{"compound": "spinel CoCr2O4", "space_group": "Fd-3m", "method": "r2SCAN meta-GGA", "free path beyond which half of the heat is carried at 300 K by the Boltzmann equation in r2SCAN [nm]": 192.0, "share of the heat-carrying phonons' scattering that is by four-phonon collisions at 300 K by the Boltzmann equation in r2SCAN [%]": 3.6}
{"compound": "ilmenite-type NiTiO₃", "method": "r2SCAN meta-GGA", "free path beyond which half of the heat is carried at 300 K by the Boltzmann equation in r2SCAN [nm]": 60.0, "share of the heat-carrying phonons' scattering that is by four-phonon collisions at 300 K by the Boltzmann equation in r2SCAN [%]": 4.2}
{"compound": "Ca3Zn2P4", "space_group": "C2/m", "method": "r2SCAN meta-GGA", "free path beyond which half of the heat is carried at 300 K by the Boltzmann equation in r2SCAN [nm]": 25.1, "share of the heat-carrying phonons' scattering that is by four-phonon collisions at 300 K by the Boltzmann equation in r2SCAN [%]": 6.0}
{"compound": "CdIn₂GeSb₄", "space_group": "I4̄2m, no. 121", "method": "r2SCAN+rVV10", "free path beyond which half of the heat is carried at 300 K by the Boltzmann equation in r2SCAN [nm]": 225.0, "share of the heat-carrying phonons' scattering that is by four-phonon collisions at 300 K by the Boltzmann equation in r2SCAN [%]": 20.0}
{"compound": "Mn₂SiS₄ olivine", "method": "r2SCAN meta-GGA", "free path beyond which half of the heat is carried at 300 K by the Boltzmann equation in r2SCAN [nm]": 35.0, "share of the heat-carrying phonons' scattering that is by four-phonon collisions at 300 K by the Boltzmann equation in r2SCAN [%]": 7.8}
{"compound": "HfSe₂S", "space_group": "P2₁/m, no. 11", "method": "r2SCAN+rVV10", "free path beyond which half of the heat is carried at 300 K by the Boltzmann equation in r2SCAN [nm]": 5.5, "mean lattice thermal conductivity with one isotope of each element at 300 K by the Boltzmann equation in r2SCAN [W/(m K)]": 2.05, "share of the heat-carrying phonons' scattering that is by four-phonon collisions at 300 K by the Boltzmann equation in r2SCAN [%]": 23.0, "lattice thermal conductivity in its best direction at 300 K by the Boltzmann equation in r2SCAN [W/(m K)]": 3.65}
{"compound": "Gd2Ti2O5S2", "space_group": "I4/mmm", "method": "r2SCAN meta-GGA", "free path beyond which half of the heat is carried at 300 K by the Boltzmann equation in r2SCAN [nm]": 31.6, "share of the heat-carrying phonons' scattering that is by four-phonon collisions at 300 K by the Boltzmann equation in r2SCAN [%]": 5.8}
{"compound": "CrTaO₄", "space_group": "I4₁md, no. 109", "method": "r2SCAN meta-GGA", "free path beyond which half of the heat is carried at 300 K by the Boltzmann equation in r2SCAN [nm]": 80.8, "share of the heat-carrying phonons' scattering that is by four-phonon collisions at 300 K by the Boltzmann equation in r2SCAN [%]": 4.9}
{"compound": "In2SbAs", "space_group": "I-42d", "method": "r2SCAN+rVV10", "free path beyond which half of the heat is carried at 300 K by the Boltzmann equation in r2SCAN [nm]": 419.8, "share of the heat-carrying phonons' scattering that is by four-phonon collisions at 300 K by the Boltzmann equation in r2SCAN [%]": 18.8}
{"compound": "Cu4TeS3", "space_group": "Pmn21", "method": "r2SCAN meta-GGA", "free path beyond which half of the heat is carried at 300 K by the Boltzmann equation in r2SCAN [nm]": 47.4, "share of the heat-carrying phonons' scattering that is by four-phonon collisions at 300 K by the Boltzmann equation in r2SCAN [%]": 20.6}
{"compound": "La₆IrO₁₂", "space_group": "R3̄, no. 148", "method": "r2SCAN meta-GGA", "free path beyond which half of the heat is carried at 300 K by the Boltzmann equation in r2SCAN [nm]": 37.6, "share of the heat-carrying phonons' scattering that is by four-phonon collisions at 300 K by the Boltzmann equation in r2SCAN [%]": 4.8, "share of the lattice thermal conductivity in r2SCAN at 300 K that is left in grains of 50 nm [%]": 57.5}
{"compound": "Cd₂Sn₂Bi₃P", "space_group": "C2, no. 5", "method": "r2SCAN+rVV10", "free path beyond which half of the heat is carried at 300 K by the Boltzmann equation in r2SCAN [nm]": 11.4, "share of the heat-carrying phonons' scattering that is by four-phonon collisions at 300 K by the Boltzmann equation in r2SCAN [%]": 24.8}